DFT results

AsGaInP (P4̄m2, no. 115); DSH; calculated largest eigenvalue gap in the neighborhood of the Fermi level: 1.343 eV; calculated electronic gap between occupied and empty levels: 1.343 eV
C₂Mo₃N₂Zr(010) slab (C2/m, no. 12), slab thickness = 4.4 Å; r²SCAN+SOC; calculated band-gap energy: 0.00 eV
Cl₆Cs₂HgPd(100) slab (I4/mmm, no. 139), slab thickness = 14.8 Å; optB88-vdW (remark: doubtful: it includes the strain energy of another functional's geometry); surface energy γ: 0.31 J m-2
Ag₂Al₂La (I4/mmm, no. 139), substitutional Pb on the Ag site, 1 in every 10 substituted; AM05; electronic DOS in a window of about ±0.4 eV centered on the Fermi energy: 0.541 states/eV per atom
Mg₄NiRh(110) slab (P4/mmm, no. 123), slab thickness = 11.0 Å; LDA (remark: doubtful: it includes the strain energy of another functional's geometry); surface energy γ: 1.38 J m-2
In₃Pt₁₂Zr (P4/mmm, no. 123); r2SCAN; electronic DOS in a window of about ±0.4 eV centered on the Fermi energy: 0.562 states/eV per atom
AuBi₂Sr(100) slab (P4/nmm, no. 129), slab thickness = 4.7 Å; HSE06; calculated band-gap energy: 0.00 eV
delta-titanium(II) hydride(111) slab, slab thickness = 10.1 Å; r2SCAN (remark: doubtful: the average over energy may be far from the value at the Fermi level itself, and can even change the other way); electronic DOS in a window of about ±0.2 eV centered on the Fermi energy: 0.630 states/eV per atom
MgSe₂Zn(100) slab (Pmn2₁, no. 31), slab thickness = 8.2 Å; HSE06; E_vac − E_VBM: 6.63 eV
BaO₃Sc (Pm3̄m, no. 221); LDA; electronic DOS in a window of about ±0.4 eV centered on the Fermi energy: 0.996 states/eV per atom
Fe₄Ti₃V (P4/mmm, no. 123); PBEsol; bulk modulus B0: 217 GPa
Mo₄Ta₅(110) slab (I4/mmm, no. 139), slab thickness = 13.6 Å; r²SCAN+SOC; electronic DOS in a window of about ±0.2 eV centered on the Fermi energy: 0.773 states/eV per atom
Al₅CoFe₄ (P4/mmm, no. 123), substitutional Au on the Co site, 1 in every 4 substituted; PBEsol (remark: doubtful); total magnetic moment per cell: 9.449 μ_B
CrIn₂Se₄ (Imma, no. 74); r2SCAN; volume: 25.4 Å^3/atom
molybdenum mononitride (P6₃/mmc, no. 194), substitutional Zn on the Mo site (site 1 of 2), 25% Zn-doped; PBEsol; electronic DOS in a window of about ±0.4 eV centered on the Fermi energy: 0.261 states/eV per atom
AlGaN₄Sc₂ (I4̄, no. 82), neutral interstitial N, supercell of 32 atoms; HSE06; calculated electronic gap between occupied and empty levels: 1.627 eV; total magnetic moment per cell: 1 μ_B; highest spin magnetic moment among all atomic sites: 0.183 μ_B
BeS₂Zn(110) slab (Pmn2₁, no. 31), slab thickness = 9.7 Å; HSE12s (remark: doubtful: it includes the strain energy of another functional's geometry); surface energy γ: 1.11 J m-2
CaY₈ (I4/mmm, no. 139), neutral interstitial C atom, in the yttrium-rich limit, using a cell of 27 atoms; PBEsol; ΔEf: -0.64 eV
CoTe (P4/nmm); HSE12s (remark: doubtful: the cells may be in different spin or electronic states, so their differences needn't come from the stated change); electronic DOS in a window of about ±0.4 eV centered on the Fermi energy: 0.602 states/eV per atom
BiCaCoLa₂ (P4/mmm, no. 123), neutral La-site vacancy, supercell of 30 atoms; r2SCAN; average displacement of first-nearest-neighbor atoms away from the defect site: 0.212 angstrom; largest host-atom relaxation distance: 0.254 angstrom
Ti2TaMo6 (C2/m), neutral Mo vacancy (14-fold site), 27-atom cell, from the pure elements; r²SCAN+rVV10; ΔEf: 3.82 eV
Ni₇W (P6̄m2, no. 187), substitutional Co on the Ni site (site 3 of 3), 1 in every 21 substituted; PBEsol; electronic DOS in a window of about ±0.4 eV centered on the Fermi energy: 1.341 states/eV per atom
Ir₃NiSi₂ (P4̄m2, no. 115), substitutional Ge on the Si site, 1 in every 8 substituted; HSE06; substitution energy E_sub: 1.30 eV
HfO₈SiTi₂(100) slab (Imm2, no. 44), slab thickness = 9.6 Å; HSE06; EA: 5.59 eV